Computed values

r²SCAN predicts that a Re_Al center in w-aluminum nitride (M_tot = 0 μ_B at q = +4, M_tot = 1 μ_B at q = +3) (remark: an unsure charge correction; one charge would lose its carrier to a band; such values missed their lab check) has a 0 K emission peak width (FWHM) for capture of a CBM electron by the +4 charge state of 0.54 eV.
HSE gives a W_i center in monoclinic hafnium dioxide (space group P2_1/c) (M_tot = 0 μ_B at q = +4, M_tot = 1 μ_B at q = +3) (remark: the spin is unsure; a lower electronic state was found; an unsure charge correction; such values missed their lab check) a 0 K emission peak width (FWHM) for capture of a CBM electron by the +4 charge state of 0.50 eV.
DD-r2SCAN predicts that a Sb_Hf center in ordered Hf0.5Zr0.5O2 (space group Pc) (M_tot = 0 μ_B at q = -3, M_tot = 1 μ_B at q = -4, metastable state at q = -4) (remark: one charge is never the lowest (negative U); the same atoms are lower as another defect; the host also self-traps holes; such values missed their lab check) has a 0 K emission peak width (FWHM) for capture of a VBM hole by the -4 charge state of 0.54 eV.
HISS predicts that the B_C-V_C associate in cubic diamond (carbon) (M_tot = 1 μ_B at q = 0, M_tot = 2 μ_B at q = -1) (remark: such values missed their lab check) has a 0 K emission peak width (FWHM) for capture of a CBM electron by the 0 charge state of 0.26 eV and a 0 K emission peak width (FWHM) for capture of a VBM hole by the -1 charge state of 0.27 eV.
HISS gives Co on In's site in bixbyite In2O3 (space group Ia-3) (on the In site with 6 O neighbours at a mean 2.18 Å, net spin 3 μB at charge +1 and 4 μB at charge 0, in a metastable form at charge +1) (remark: such values missed their lab check) a 0 K emission peak width (FWHM) for capture of a CBM electron by the +1 charge state of 0.57 eV.